DFT results

Sc4TeS2 in Cmcm, No. 63; r2SCAN; bulk modulus 89 GPa